Simulation summary

W(110) (clean surface), surface W atom (bonded to 10 W, and to 2 F of the adsorbate; 0.1 Å above the adsorbate-free surface's top heavy atom) beside reacted NF3 (split into N (on W) and 3 × F (on W)), coverage 0.88 per nm² | RPBE ΔSCF on r²SCAN+rVV10 geometries (remark: its lab check passed, but had no case like this; other products may be lower) | binding energy of the W 4f7/2 photoemission line (zero at the Fermi level, calibrated using one measured line) 31.62 eV | XPS chemical shift of W 4f7/2 from the substrate component 0.23 eV